According to PET-MAD-S 1.6+D3(BJ) (machine-learned potential), Ca₂LiNS [P4/mmm] has an enthalpy of formation of -1.5 eV atom⁻¹.
At the r2SCAN+rVV10 level, GaTaY [P4/nmm] (remark: doubtful: it includes the strain energy of another functional's geometry) shows an enthalpy of formation of -0.4 eV atom⁻¹.